Computed values

- C [R-3m], arsenic on a lattice site (As_C), under +0.5% of biaxial strain in the (111) plane, 1 in 32: DFT-PBEsol lattice parameter a 2.528 angstrom, cell parameter along the c axis 6.335 angstrom, ⟨d⟩ from the doped site to its 4 NNs 1.799 angstrom, change in cell volume per atom 2.981 %
- SrLi2GeS4 [I-42m]: PET-OMAD-S (machine-learned potential) bulk modulus K 43 GPa
- 2H-InCuO2, neutral interstitial lithium (Li_i), 32-atom cell: DFT-PBEsol largest displacement of a host atom 0.347 angstrom
- TaNbAs3P [Cm]: DFT-HSE06 (remark: doubtful: it includes the strain energy of another functional's geometry) enthalpy of mixing ΔH_mix from the C2/m end members Nb2As3P and Ta2As3P -0.448 meV per atom